Simulation summary

crystal, space group, case, method, remark, result
Ge3 Pb1 Si2, #20, -, DFT-r2SCAN, -, volume 24 Å³ per atom
Ba4 Cu1 Mg2 Rh1, #187, "neutral antisite rhodium on the magnesium sublattice (next to 3 Cu), 32-atom cell, from the pure elements", DFT-r2SCAN, doubtful, formation energy -0.9 eV
BaCa3Pd8, P3m1, "neutral Pd vacancy (site 1 of 4), 36-atom cell, from the pure elements", PET-OMAD-S (machine-learned potential), -, formation energy 1.5 eV
Ag2 Co1 Sc3, #65, "(010) surface, 20.5 Å film", DFT-PBEsol, -, surface energy 1.4 J/m²
LaVN2, P31, "O substituting for N, 1 in 18", DFT (LDA), doubtful: it includes the strain energy of another functional's geometry, substitution energy -1.9 eV
Ca1 La1 Zn1, #107, -, optB88-vdW, -, density of states within about 0.4 eV of the Fermi level 0.995 states/eV per atom
Cu2 Pt1, #164, "(10-10) surface, 11.6 Å film", DFT-r2SCAN, -, surface energy 1.9 J/m²
Ca1 Ir1 O3, #182, "antimony at the iridium position, 1 in 6", DFT-r2SCAN, doubtful, substitution energy -1.9 eV
P1 Pd2, #225, "(111) surface, 9.8 Å film", vdW-DF3-opt2, -, density of states within about 0.2 eV of the Fermi level 0.587 states/eV per atom
Mg2 Mo3 O8, #186, "manganese at the magnesium position (4-fold site), 1 in 4", AM05, "doubtful: the cells may differ in a second way, such as a distortion that only some of them made, so their differences needn't come from the stated change", theoretical widest gap near the Fermi level 0.736 eV; theoretical gap between filled and empty levels 0.736 eV
TiTe, Pnma, "(010) surface, 11.0 Å film", HISS+SOC, doubtful, electron affinity 4.0 eV
Al2 In1 P3, #9, "(010) surface, 11.9 Å film", DFT-HSE06, -, surface energy 0.8 J/m²
Fe8 Ga1, #139, "(110) surface, 17.9 Å film", BEEF-vdW, -, work function 4.9 eV
IrRh2Pt, R-3m, "(11-20) surface, 4.1 Å film", HSE12s, doubtful: it includes the strain energy of another functional's geometry, surface energy 2.5 J/m²
Al3 Cu3 Nb1 Ni3 Ti2, #44, -, DFT-r2SCAN, -, theoretical band gap 0.0 eV
Sc4ZrAg5, P4/mmm, "(101) surface, 9.9 Å film", r²SCAN+SOC, -, work function 3.5 eV
Cd2 Hg1 S3, #156, "(11-20) surface, 8.3 Å film", DFT-r2SCAN, -, electron affinity 4.4 eV
Ba2 O4 Sc1, #139, "(100) surface, 10.3 Å film", DFT-PBEsol, -, surface energy 0.8 J/m²
Ag2 Fe1 O8 Ru1, #82, -, DFT-PBEsol, -, volume 12 Å³ per atom
Cu2InAlSe4, I-42m, "Tl substituting for In, 1 in 4", DFT-r2SCAN, -, lattice constant a 5.715 Å; lattice constant c 11.34 Å; mean distance from the doped site to its 4 nearest neighbours 2.698 Å; change in volume per atom 0.679 %
Ba3 Ge2 Zn4, #12, "(110) surface, 8.2 Å film", DFT-r2SCAN, -, mean distance to the nearest neighbour 2.715 Å; distance between the film's outermost nuclei 7.204 Å; shortest distance between two atoms 2.395 Å
Au1 Ba2, #227, "(110) surface, 11.6 Å film", DFT-r2SCAN, -, work function 2.4 eV
CuTiO3, P-1, "neutral Ti vacancy, 30-atom cell, from the pure elements", DFT-PBEsol, doubtful, formation energy 10.8 eV
ordered Ga0.2Al0.8Sb, #119, "(100) surface, 6.5 Å film", DFT-r2SCAN, -, surface energy 0.7 J/m²
As2 Li4 Sr1, #166, "(11-20) surface, 4.4 Å film", HISS, -, theoretical smallest direct gap 1.364 eV
Hf2GaAl3, R-3m, -, PBEsol+SOC, -, density of states within about 0.4 eV of the Fermi level 0.359 states/eV per atom
cotunnite HfO2, -, "cobalt at the hafnium position, 25% Co", DFT-PBEsol, -, net spin moment of the cell 1 μB; largest spin moment on one atom 0.693 μB
In9 Mg2 Sr1, #123, "neutral vacant indium site (site 1 of 4), 24-atom cell, from the pure elements", DFT-HSE06, doubtful: it includes the strain energy of another functional's geometry, formation energy 0.3 eV
Ni8 Ru1, #139, -, rev-vdW-DF2, -, theoretical band gap 0.0 eV
Sc2RuAgC, P4/mmm, "Au substituting for Ru, 1 in 6", DFT (LDA), doubtful: it includes the strain energy of another functional's geometry, substitution energy 0.5 eV
Al2 Co1 Cu1, #225, "zinc at the copper position, 1 in 8", DFT-PBEsol, -, density of states within about 0.4 eV of the Fermi level 0.510 states/eV per atom
Ni8 Zn3 Zr1, #156, "neutral vacant nickel site (site 1 of 4), 36-atom cell, from the pure elements", DFT-PBEsol, -, formation energy 1.5 eV